compound; space group; system; theory; specific surface energy [J/m^2]
(411) UPt8 surface; I4/mmm, #139; -; r²SCAN; 1.7
(210) CuHg2BS4 surface; Pmn21, #31; -; r²SCAN; 0.2
(111) Ta2Cu surface; I4/mcm, #140; -; r²SCAN; 2.7
Hf5ZrN4; C2/m; (401) surface; r2SCAN+rVV10; 2.5
(0001) CrSi15N32 surface; R-3, #148; -; r²SCAN; 3.7
(01-11) Pt2Au surface; P-3m1, #164; -; RPBE; 1.0
SrCaInN; Cmcm; (021) surface; r²SCAN; 0.7
Ta2NiAs; P21/m; (11-2) surface, no spin; r²SCAN; 1.8
(102) Ti2NbPd surface; P4/mmm, #123; -; r²SCAN; 2.0
La6MgCo2; Immm; (110) surface, no spin; r²SCAN; 0.7
(110) Ag2CdSiO4 surface; I-4, #82; -; r²SCAN; 1.0
(100) SrUF6 surface; Fm-3m, #225; -; r2SCAN+rVV10; 0.3
Pt5Be3; P4/mmm; (104) surface; r²SCAN; 1.9
(310) monoclinic Co4Al13 surface; C2/m, #12; spin polarisation off; r²SCAN; 1.5
Ir2GaGe2; P-3m1; (01-11) surface; r²SCAN; 0.9
(111) Nb3V surface; Fm-3m, #225; -; r²SCAN; 2.5
(001) Cd2Si2AsP3 surface; C2, #5; -; r²SCAN; 0.8
ZnInGeAs3; Cm; (112) surface; r²SCAN; 0.6
BaSm2Te4; Pnma; (001) surface; r²SCAN; 0.5
DySe2 (dysprosium diselenide); P4/nmm, #129; (001) surface plane; r2SCAN+rVV10; 0.7
LaGe (lanthanum monogermanide); Pnma, #62; (001) surface plane; r²SCAN; 0.8
(110) Hg3BeSe4 surface; I-42m, #121; -; r²SCAN; 0.2
Ti4TaIr; C2/m; (11-2) surface; r²SCAN; 2.2
(010) MgAu2In2 surface; Pmmn, #59; -; r²SCAN; 0.8
delta-Ni2Al3; P-3m1; (02-21) surface, no spin; r²SCAN; 2.0
(10-11) MgBe2As2 surface; P-3m1, #164; -; r2SCAN+rVV10; 0.7
(010) Ag2HgSnTe3S surface; Cm, #8; -; r²SCAN; 0.3
(101) double perovskite NaLaMgWO6 surface; C2/m, #12; -; r²SCAN; 1.1
(10-12) Sc2Ir3Al surface; P-3m1, #164; -; r²SCAN; 2.1
HfTi3; P6/mmm; (40-41) surface; r2SCAN+rVV10; 2.3
(100) CoCd4In7Sn4As16 surface; I-4, #82; -; r2SCAN+rVV10; 0.7
(310) Pt2CdSb surface; Fm-3m, #225; -; r2SCAN+rVV10; 0.8